Simulation summary

With HSE06@PBE, we obtain for TaNbO5 [C2/m] (at 4 GPa) a calculated minimum direct band gap of 3.760 eV.

With PBEsol, we obtain for Fe2Co3Ni3 [Pmmm] a theoretical density of 9.123 g/cc, a ⟨d_NN⟩ of 2.450 angstrom, a cell parameter a of 3.474 angstrom, a b of 3.509 angstrom, a lattice parameter c of 6.937 angstrom and an average distance from the Co site to its 12 nearest neighbors of 2.464 angstrom.

With LDA, we obtain for PdPtZn2 [P4/mmm] (remark: doubtful: it includes the strain energy of another functional's geometry) an E_f of -0.5 eV atom⁻¹.

Calculations on MnCo3O6 [Cmmm] with r2SCAN yield a magnetization M of 0.0 Bohr magnetons per atom.

With PBE, we obtain for ordered In0.5Al0.5Sb [R3m] (under +2.25% shear between [1-100] and [0001]) (remark: without LO-TO splitting) a highest optical phonon frequency at Γ of 298 cm-1.

With PBE, we obtain for Mn2Fe4HgGe [R-3m] (remark: not the ground state) an E_f of 0.3 eV atom⁻¹.

Calculations on Ti4Pt3NiGe4 [R3m] (ε_biax = +3% in the (0001) plane, all other strains zero) with r2SCAN yield a ⟨d_NN⟩ of 2.555 angstrom, a shortest Ni–neighbor distance in the first coordination shell of 2.436 angstrom and a d_max from Ni to its first coordination shell of 2.582 angstrom.

With GFN1-xTB (tight binding), we obtain for WMo2S6 [P3m1] (+2% axial strain along [11-20] at fixed cross-section) (remark: doubtful: it relaxed to a cell whose proportions differ from the given one's by over 8%) a harmonic mean of the directional hole effective masses of 0.756 m₀, an E(ε) − E(0) of 3.528 meV/atom and a tension-positive uniaxial stress of 3.173 GPa.